Computed values

| compound | case | method | average length of the stretching bonds [Å] |
|---|---|---|---|
| α-cristobalite SiO2(101) with 4.9 single silanols per nm² | band of the O-H stretch of OH bonded to Si (3 modes per cell) at the reacting site before the step O-H* + HfBr4 → O-HfBr3* + HBr, 1.6 nm² cell | rev-vdW-DF2 | 0.976 |
| H/Si(100)-(2×1) at 1 ML coverage (one H on each dimerized Si) | band of the Si-H stretch of SiH bonded to three Si (one mode per cell) at the reacting site before the step Si-H* + HfCl4 → Si-Cl* + HfHCl3, supercell cross-section 1.2 nm² | rev-vdW-DF2 | 1.505 |